DFT results

monoclinic HfO2, Ca_Hf-H_i associate, charge 0, spin 1/2, about C1 symmetry, nucleus: O with 2 Hf at 2.07 to 2.12 Å, 1 O at 2.31 Å and 1 Ca at 2.48 Å, with the most spin / HSE (remark: this charge is never the stable one) / principal ¹⁷O hyperfine value (smallest in size) 42.6 MHz / principal ¹⁷O hyperfine value (middle in size) 44.4 MHz / principal ¹⁷O hyperfine value (largest in size) -251 MHz / core-polarization part of the isotropic ¹⁷O hyperfine coupling 84.2 MHz
baddeleyite (ZrO2), F_O-Ga_Zr associate, charge -1, spin 1/2, on the O site with 3 Zr at a mean 2.09 Å, about C1 symmetry, nucleus: O with 1 Ga at 1.92 Å and 2 Zr at 2.01 to 2.11 Å, 1.92 Å from the atom with the most spin / HSE (remark: this charge is never the stable one) / principal ¹⁷O hyperfine value (smallest in size) -57.0 MHz / principal ¹⁷O hyperfine value (middle in size) -57.4 MHz / principal ¹⁷O hyperfine value (largest in size) -77.9 MHz / core-polarization part of the isotropic ¹⁷O hyperfine coupling 4.55 MHz